Simulation summary

At the r²SCAN level, Ru3BiO6 (R3) shows a density of states within about 0.4 eV of the Fermi energy of 0.635 states/eV per atom. At the r²SCAN level, P_O in antiperovskite SnSr3O (1 in every 7 substituted) shows a unit-cell parameter a of 5.230 Å, an average bond length at the dopant site (6 nearest neighbors) of 2.784 Å and a lattice volume change on a per-atom basis of 4.908 %. At the r2SCAN+D3(BJ)-ATM level, SnRbCl2I (001) (P21/m) (8.2 Å slab) (remark: doubtful: the cell's symmetry or starting geometry may have kept it from a lower structure) shows a valence band maximum below the vacuum level of 5.43 eV. At the r2SCAN+rVV10 level, V_Ti[0] in FeTi2O5 (iron dititanate) (P-1) (32 atoms per supercell) shows a computed maximum gap around the Fermi energy of 1.497 eV and a computed gap between the highest occupied and lowest unoccupied levels of 1.497 eV. According to PET-OMat-S (machine-learned potential), Fe substituting for Co in LaRh2CoB (P2/m) (1 in 6) has a substitution energy E_sub of 0.51 eV. At the r²SCAN level, Ni_Zn in LiNbO3-type zinc metagermanate (R3c) (1 in every 8 substituted) shows a unit-cell parameter a of 5.011 Å, a lattice parameter c of 13.07 Å, an average bond length at the dopant site (3 nearest neighbors) of 2.026 Å and a lattice volume change on a per-atom basis of -0.024 %. At the HISS+SOC level, ZnHg3S4 (Cm) shows a me* of 0.12 mₑ. At the r²SCAN level, ZnCoLa (10-10) (P-62m) (18.2 Å slab) shows a surface formation energy of 1.12 J/m^2. At the GGA-PBEsol level, Pb_Sb in AgBaSbSe3 (P21/m) (1 in every 4 substituted) shows a substitution energy E_sub of -0.07 eV. According to PET-OMat-S (machine-learned potential), GaAlCoIr2HfTi2 (I212121) (remark: doubtful: it relaxed to a cell whose proportions differ from the given one's by over 8%) has a mean atomic volume of 15.2 A^3/atom. At the GGA-PBEsol level, AlPtMn (11-20) (P63/mmc) (8.6 Å slab) shows a mean nearest-neighbour distance of 2.530 Å, a geometric slab thickness excluding atomic radii of 6.640 Å and a separation of the closest pair of atoms of 2.436 Å. At the r2SCAN+D3(BJ) level, WAlLaO6 (11-20) (P312) (10.1 Å slab) shows an E_vac − E_CBM of 4.05 eV. At the HSE level, HgCd2Mg2S5 (010) (Cm) (8.2 Å slab) shows a computed Eg^dir of 2.988 eV. At the DFT-LDA level, AgNbZr2 (110) (P4/mmm) (4.8 Å slab) shows a computed band gap of 0.00 eV. According to HISS, GaAlTiLi (Pmm2) has a mean atomic volume of 14.9 A^3/atom. According to GGA-PBEsol, Cu5Au6 (001) (Immm) (17.8 Å slab) has a work function of 5.00 eV. At the OFR2 level, PtPd7Co (Imm2) shows a density of states within about 0.4 eV of the Fermi energy of 1.207 states/eV per atom, a spin polarisation of the electronic states near the Fermi level of -21.12 % and a maximum local spin moment of 2.195 μ_B. According to HSE03+SOC, InHfSc2 (110) (P4/mmm) (9.2 Å slab) has a density of states within about 0.2 eV of the Fermi energy of 0.821 states/eV per atom. At the r²SCAN level, Bi6CaSr (P4/mmm) shows a unit-cell parameter a of 4.923 Å and a lattice parameter c of 10.41 Å. According to r²SCAN, Sn_Si in AlCo2Si2 (P-3m1) (1 in every 18 substituted) has a density of states within about 0.4 eV of the Fermi energy of 0.329 states/eV per atom. According to WC, SrPbCa2Zn2S6 (Amm2) (remark: doubtful: it includes the strain energy of another functional's geometry) has an E_form of -1.40 eV/atom. According to HSE, Mg_Sc in NiAs-type scandium monotelluride (Mg doping level: 12.5%) has a density of states within about 0.4 eV of the Fermi energy of 0.452 states/eV per atom. According to PET-OMAD-S (machine-learned potential), Sn_Sb (next to 6 Zr) in BiZrHfSb (P-3m1) (1 in every 8 substituted) has a substitution energy E_sub of 0.37 eV. According to r2SCAN+SOC, the (10-10) surface of SrAu3 (R-3m) (12.1 Å film) (remark: doubtful: it includes the strain energy of another functional's geometry) has a surface formation energy of 0.84 J/m^2.